DFT results

| crystal | space group | system | method | remark | result |
|---|---|---|---|---|---|
| tetragonal Rb2KVOF5 | I4mm | - | DD-RSH-CAM | - | computed energy gap between occupied and unoccupied states 9.287 eV; maximum spin magnetic moment on a single atom 1.112 μ_B |
| rhombohedral Cd5Hg3S4Se4 | R3m | P_Se (site 2 of 4), substituted fraction x = 1/12 | DFT-PBEsol | doubtful: it relaxed to a cell whose proportions differ from the given one's by over 8% | computed energy gap between occupied and unoccupied states 0.000 eV |
| BaHf2O5 | C2/m | P substituting for O (site 5 of 8), 1 in 30 | DD-RSH-CAM | - | computed energy gap between occupied and unoccupied states 2.820 eV; M_tot per cell 1 μ_B; maximum spin magnetic moment on a single atom 0.503 μ_B |
| Hf2TiInN | P4/mmm | Mo substituting for Ti, 1 in 6 | DFT-HSE06 | - | computed energy gap between occupied and unoccupied states 0.000 eV |
| monoclinic cadmium mercury telluride Cd3Hg4Te7 | Cm | Ga_Hg (site 1 of 4), substituted fraction x = 1/8 | DFT-r2SCAN | - | computed energy gap between occupied and unoccupied states 0.000 eV |
| orthorhombic hafnium platinum silicide HfPtSi | Pnma | Ag_Hf, substituted fraction x = 1/8 | DFT-HSE06 | - | computed energy gap between occupied and unoccupied states 0.000 eV |
| Rb2Cu2TiS4 | P42/mcm | V substituting for Ti, 1 in 4 | r2SCANh | - | computed energy gap between occupied and unoccupied states 1.286 eV; M_tot per cell 1 μ_B; maximum spin magnetic moment on a single atom 0.983 μ_B |
| trigonal In3Ga5Se5S3 | P3m1 | As_Se (site 5 of 5), substituted fraction x = 1/15 | PBEsol+D3(BJ) | - | computed energy gap between occupied and unoccupied states 0.000 eV |
| In7GaTe3Se5 | P3m1 | neutral Se vacancy (site 2 of 5), 48-atom cell | rVV10 | - | computed energy gap between occupied and unoccupied states 0.127 eV |
| orthorhombic Ge3Ga2Si31 | Fmm2 | middle dopant pair | GFN1-xTB (tight binding) | - | computed energy gap between occupied and unoccupied states 0.000 eV |
| tetragonal In7AsSb6 | I-4m2 | Vac_In× (site 2 of 4), 28 atoms per supercell | DFT-HSE06 | - | computed energy gap between occupied and unoccupied states 0.000 eV |
| tetragonal magnesium zinc oxide MgZnO2 | I-42d | Mn_Zn, 1-in-8 doping, with +0.75% equibiaxial strain parallel to (001) | DFT-HSE06 | - | computed energy gap between occupied and unoccupied states 2.429 eV; M_tot per cell 5 μ_B; maximum spin magnetic moment on a single atom 4.467 μ_B |